crystal & space group & case & theory & DOS near E$_{F}$ (about ±0.4 eV) [states/eV per atom] \\
\hline
Rh2Cu & P-3m1 & - & HSE06 & 0.775 \\
BaSr$_{3}$Pd & Pm-3m & Ag at the Pd position, doped with 12.5% silver & PBEsol & 0.879 \\
Y$_{2}$AgAl$_{8}$ & P4/mmm & - & optB88-vdW & 0.351 \\
ScHfPd$_{4}$Pt$_{2}$ & P-4m2 & - & r2SCAN+rVV10 & 0.476 \\
Sc$_{4}$TiAs$_{5}$ & I4/m & neutral Sc-site vacancy, supercell of 40 atoms & LDA & 0.283 \\
Ti2V3Fe & R-3m & neutral Fe-on-V antisite, 24-atom cell & PBEsol & 0.872 \\
MgPd$_{2}$Au$_{5}$ & Pbam & Cd at the Au position (site 3 of 3), on 1 of 20 sublattice sites & r2SCAN & 0.246 \\
MgSc2CSb & P4/mmm & - & PBEsol & 0.465 \\